Calculated properties

When a surface Mo atom (bonded to 10 Mo, and to Cl of the adsorbate; level with the adsorbate-free surface's top heavy atom; one of 5 alike) beside the adsorbed product of the step TiCl4 → TiCl3* + Cl* on clean Mo(110) (surface coverage 0.89 nm⁻²) is calculated with r2SCAN+rVV10 (remark: the product may have lower forms), the d$_{min}$(Mo–Mo) is 2.67 Å, the longest Mo–Mo bond length is 3.19 Å and the r(Mo_surf–Cl_ads) is 2.87 Å.
We ran RPBE//r2SCAN+rVV10 on the reaction H(g) + Cl* → HCl(g) (abstraction by a radical) at a surface C atom at a step's edge on otherwise H-passivated 4H-SiC(0001) surface with bilayer-high steps (next to an H-covered C atom, in-plane cell area 2.62 nm²) (remark: not checked against measurements) and found that its adsorption energy of the reactant before it reacts (negative values mean binding) is 0.10 eV, its overall reaction energy, from separated reactants to separated products is -1.82 eV, its reaction energy from separated reactants to adsorbed products, before desorption is -1.70 eV and its desorption energy of the gaseous product is -0.11 eV.